Computed values

- AlCuZr (space group P-6m2), neutral B at an interstitial site, 36-atom supercell: SOGGA density of states within about 0.4 eV of the Fermi energy 0.570 states/eV per atom
- CoSn2 (space group I4/mcm), substitutional Pb impurity at the Sn site, 1 out of 16: MVS density of states within about 0.4 eV of the Fermi energy 0.504 states/eV per atom
- GeLaPd2Sb (space group Cmme), substitutional Sn impurity at the Ge site, 1 out of 6: r²SCAN+SOC density of states within about 0.4 eV of the Fermi energy 0.415 states/eV per atom
- BC3Sc4Ta2 (space group P1): r2SCAN meta-GGA density of states within about 0.4 eV of the Fermi energy 0.414 states/eV per atom, VRH shear modulus G 101.2 GPa, Young's modulus E in the Hill approximation 243.2 GPa, excess enthalpy over a mechanical mixture of C2/c Sc2TaC2 and C2/c Sc2TaB2 -3.626 meV atom⁻¹, polycrystalline Poisson's ratio ν (Hill average) 0.202, polycrystalline longitudinal sound velocity 6.447 km/s
- Pd6CdGa (space group P-6m2): optB86b-vdW density of states within about 0.4 eV of the Fermi energy 0.911 states/eV per atom
- Al4AuCaGe2 (space group R-3m), neutral Ge vacancy, 32-atom supercell: GGA-PBEsol density of states within about 0.4 eV of the Fermi energy 0.225 states/eV per atom
- AlTa2 (space group I41/amd), neutral Ta vacancy (next to 4 Al and 8 Ta), 24-atom supercell: r²SCAN+SOC density of states within about 0.4 eV of the Fermi energy 0.552 states/eV per atom
- MgPt3 (space group Pm-3m): GGA-PBEsol density of states within about 0.4 eV of the Fermi energy 0.749 states/eV per atom
- NbPd9Ti2 (space group P4/mmm), neutral Pd vacancy (site 3 of 4), 48-atom supercell: r²SCAN+SOC density of states within about 0.4 eV of the Fermi energy 1.028 states/eV per atom
- Au3Cu2Zr3 (space group P-62m), substitutional Sc impurity at the Zr site, 1 out of 9: r2SCAN meta-GGA density of states within about 0.4 eV of the Fermi energy 0.812 states/eV per atom
- Nb3WMo2Co7 (space group R3m), V substituting for Mo (8-fold site), 1 in 8: r2SCAN meta-GGA (remark: doubtful: the average over energy may be far from the value at the Fermi level itself, and can even change the other way) density of states within about 0.4 eV of the Fermi energy 1.176 states/eV per atom
- Co4FeTa (space group F-43m), substitutional Sc impurity at the Ta site, 1 out of 4: HSE06 hybrid DFT density of states within about 0.4 eV of the Fermi energy 0.390 states/eV per atom, spin polarization around the Fermi energy -19.49 %, net magnetic moment of the simulation cell (spin only) 36.61 Bohr magnetons, largest local magnetic moment (spin contribution) 3.345 Bohr magnetons
- NbRhNi8Al2 (space group P4/mmm), Fe substituting for Rh, 1 in 4: r²SCAN+rVV10 density of states within about 0.4 eV of the Fermi energy 0.580 states/eV per atom, spin polarization around the Fermi energy -42.96 %, net magnetic moment of the simulation cell (spin only) 7.776 Bohr magnetons, largest local magnetic moment (spin contribution) 2.104 Bohr magnetons
- Ru3CoNiAl5 (space group P4mm), neutral Ru vacancy (next to 8 Al, 1 Co and 5 Ru), 40-atom cell: r²SCAN+rVV10 density of states within about 0.4 eV of the Fermi energy 0.482 states/eV per atom
- BaNbP2O8 (space group C2/m), neutral O vacancy (site 1 of 3), 36-atom cell: HSE06 hybrid DFT density of states within about 0.4 eV of the Fermi energy 0.179 states/eV per atom
- Ga2MgY2 (space group P4/mbm), neutral Mg vacancy, 30-atom supercell: HSE06 hybrid DFT density of states within about 0.4 eV of the Fermi energy 0.588 states/eV per atom
- Heusler Au2InZr (space group Fm-3m), neutral Au vacancy, 32-atom supercell: r²SCAN+SOC density of states within about 0.4 eV of the Fermi energy 0.322 states/eV per atom
- Fe13Si3 (space group Pm-3m), neutral Si vacancy, 32-atom supercell: HSE06 hybrid DFT density of states within about 0.4 eV of the Fermi energy 0.349 states/eV per atom, spin polarization around the Fermi energy -31.68 %, net magnetic moment of the simulation cell (spin only) 69.46 Bohr magnetons, largest local magnetic moment (spin contribution) 3.047 Bohr magnetons
- GeS2SiY4 (space group I-4m2), substitutional As impurity at the Ge site, 1 out of 4: GGA-PBEsol density of states within about 0.4 eV of the Fermi energy 0.217 states/eV per atom
- CaP4Ru6 (space group P-6m2), neutral N at an interstitial site, 33-atom supercell: optB86b-vdW density of states within about 0.4 eV of the Fermi energy 0.581 states/eV per atom
- Mo2Te8TiW (space group P-6m2): BEEF-vdW density of states within about 0.4 eV of the Fermi energy 0.324 states/eV per atom
- Ir4ScTi2V2Y (space group C222): vdW-DF3-opt2 density of states within about 0.4 eV of the Fermi energy 0.809 states/eV per atom, excess enthalpy over a mechanical mixture of I-4m2 YTiVIr2 and I-4m2 ScTiVIr2 2.698 meV atom⁻¹
- C9Mo16Nb2 (space group C2), intermediate pair configuration: r2SCAN meta-GGA density of states within about 0.4 eV of the Fermi energy 0.575 states/eV per atom, E(pair) − E(isolated defects) -0.026 eV
- ScZrRuIr (space group F-43m): HSE06 hybrid DFT density of states within about 0.4 eV of the Fermi energy 0.181 states/eV per atom